- CuPt2, slab cut parallel to the (0001) plane, about 13 Å thick, with Ni for the outermost Pt: HSE12 spin polarization around the Fermi energy -0.54 %, highest spin magnetic moment among all atomic sites 1.012 μB
- Zn6S5Se [C222], neutral missing S atom (VS) (site 1 of 3), 24-atom cell: DD-RSH-CAM calculated widest band gap in the vicinity of the Fermi level 2.784 eV, calculated electronic gap between occupied and empty levels 2.784 eV
- BiNiBa2O6 [I4/mmm]: PBEsol+DMFT highest long-lived on-site d-electron moment in the paramagnetic (PM) phase 0.233 μB, largest equal-time local magnetic moment of any d shell 1.267 μB, mass enhancement factor 1.421
- W2Ta2SSe7 [P3m1]: HISS N(E) within ~0.4 eV of EF 0.288 states/eV per atom